Calculated properties

Task: estimate the B2GP-PLYP-D3(BJ)//ωB97X-D3(BJ) result for the gas-phase ion-pair formation e⁻ + i-C3F7OCH3 → i-C3F7⁻ + OCH3⁺ (rearranged) + e⁻ (parent molecule: heptafluoroisopropyl methyl ether) (remark: not checked against measurements).
Answer: 0 K thermochemical limit for the reaction 8.52 eV